Simulation summary

Within r2SCAN, SrCaPt₂Ga (Imm2, orthorhombic) (-1% biaxial strain parallel to (010)) is found to have an electronic DOS in a window of about ±0.2 eV centered on the Fermi energy of 0.357 states/eV per atom, an energy difference ΔE with respect to the unstrained lattice of 2.199 meV atom⁻¹ and an average in-plane stress (tensile positive) of -1.524 GPa.
Within SevenNet-0 (machine-learned potential), Hf₂Sn (Cmmm, orthorhombic) is found to have an average volume per atom of 22 Å3/atom.
Within PET-MAD-S 1.6 (machine-learned potential), ordered NbW₀.₅Mo₀.₅ (Fm3̄m, cubic) is found to have a bulk modulus B of 152 GPa.
Y3ScC2Te2 (P3m1) was studied in optB88-vdW, where its average volume per atom equals 21 Å3/atom.
Within HSE06, BaSr2CaSe4 (P2/m) (-3% uniaxial strain along [100]) is found to have a calculated smallest valence-to-conduction band gap at the same k-point of 2.824 eV, an energy difference ΔE with respect to the unstrained lattice of 5.388 meV atom⁻¹ and a uniaxial stress (+ tensile, − compressive) of -1.812 GPa.
Within r2SCAN, LiLuNiSn (F4̄3m, cubic) is found to have a lowest ω_opt(Γ) (< 0 if imaginary) of 148.0 1/cm.
Within GAM, CoNiFe (Imm2, orthorhombic) is found to have an electronic DOS in a window of about ±0.2 eV centered on the Fermi energy of 1.128 states/eV per atom, a mean Fermi speed of 2.466 10⁵ m/s, a spin polarization near the Fermi level of -76.41 % and a largest on-site spin moment of 2.836 μB.
Within WC, half-Heusler TiRhBi is found to have a hole eff. mass (directional harmonic avg.) of 0.607 m₀.
Within PBEsol, NaGaSi (P6₃/mmc, hexagonal) is found to have a VRH shear modulus G of 26.77 GPa, a Hill Young's modulus EH of 65.32 GPa, a second-order elastic constant C11 of 148.4 GPa, a second-order elastic constant C12 of 40.58 GPa and a second-order elastic constant C13 of 6.92 GPa.
Within PBEsol, LaCu₂HgSi (I4mm, tetragonal) (remark: without LO-TO splitting) is found to have a highest-frequency Γ mode without LO–TO splitting of 320 1/cm.
Within r2SCAN, Al7In (Fm-3m) is found to have an electronic DOS in a window of about ±0.2 eV centered on the Fermi energy of 0.394 states/eV per atom.
MgPt₂Si (I4/mmm, tetragonal) was studied in TPSS, where its electronic DOS in a window of about ±0.2 eV centered on the Fermi energy equals 0.714 states/eV per atom and its mean Fermi speed equals 4.118 10⁵ m/s.
CaGe₄O₉ (C2, monoclinic) was studied in SCAN+rVV10, where its me* equals 0.35 m₀.
ordered Sc₀.₇₅In₀.₂₅N (Pm3̄m, cubic) (under 5 GPa) was studied in r2SCAN, where its calculated energy band gap equals 0.8 eV.
Within HSE03, TiPtZn (Cmcm) is found to have an electronic DOS in a window of about ±0.2 eV centered on the Fermi energy of 0.300 states/eV per atom.
Within r2SCAN, BaAgZn₂ (Fm3̄m, cubic) (constrained to the BaMgZn₂ lattice) is found to have an electronic DOS in a window of about ±0.2 eV centered on the Fermi energy of 0.896 states/eV per atom, a mean Fermi speed of 4.231 10⁵ m/s, an intraband plasma frequency ωp (isotropic average) of 4.473 eV and a direction-averaged resistivity scaling figure of merit (ρ0λ) of 11.33 10⁻¹⁶ Ω m².
Rb₂CaPbO₄ (P2/m, monoclinic) was studied in SevenNet-l3i5 (machine-learned potential), where its Debye temperature derived from elastic moduli equals 317.6 K.
Within MACE-MPA-0 (machine-learned potential), TaNb2Sb3 (I41md) is found to have a lowest ω_opt(Γ) (< 0 if imaginary) of 44.70 1/cm.
LaSc₂In₂Ga (I4/mmm, tetragonal) was studied in LDA (remark: doubtful: it includes the strain energy of another functional's geometry), where its E_f equals -0.5 eV atom⁻¹.
Within rev-vdW-DF2, Li₄NCl (R3̄m, rhombohedral) (-1% biaxial strain parallel to (0001)) is found to have an average volume per atom of 13 Å3/atom.
KGaGeS4 (I-4) was studied in vdW-DF2, where its Debye temperature derived from elastic moduli equals 238.8 K.
GdCuMnGe₂ (I4̄m2, tetragonal) (-3.6% biaxial strain parallel to (100)) was studied in HISS, where its electronic DOS in a window of about ±0.2 eV centered on the Fermi energy equals 0.267 states/eV per atom, its spin polarization near the Fermi level equals -49.11 %, its largest on-site spin moment equals 7.148 μB, its energy difference ΔE with respect to the unstrained lattice equals 31.53 meV atom⁻¹ and its average in-plane stress (tensile positive) equals -8.253 GPa.
BeCd3Te3S (Cm) was studied in PBEsol, where its me* equals 0.11 m₀.
Within PET-OMAD-S+D3(BJ) (machine-learned potential), In₂Ga₄AlP₇ (Imm2, orthorhombic) is found to have an average volume per atom of 21 Å3/atom.